DFT results

C10H10K2O8S2 (P21/c, monoclinic)
functional: r2SCAN+rVV10
average K Bader charge: 0.89 e
average H Bader charge: 0.30 e
average C Bader charge: -0.05 e
average O Bader charge: -1.38 e
average S Bader charge: 3.38 e

ordered Cs1.5K0.5ZnH4 (P-3m1, trigonal)
functional: r2SCAN meta-GGA
average Cs Bader charge: 0.81 e
average K Bader charge: 0.79 e
average Zn Bader charge: 0.63 e
average H Bader charge: -0.56 e